Simulation summary

HSE06 ΔSCF on r²SCAN+rVV10 geometries predicts that a surface Hf atom (bonded to 6 O; 0.9 Å below the adsorbate-free surface's top heavy atom) beside reacted iPrOH (split into C3H7O (on Hf) and H (on O)) on clean (001)-oriented monoclinic HfO₂ surface (coverage 0.95 per nm²) (remark: its lab check passed, but had no case like this; the surface is metastable, as it has a lower form; other products may be lower; less sure for a transition metal in a compound) has a ΔEB(Hf 4f7/2) relative to the substrate line of 0.10 eV.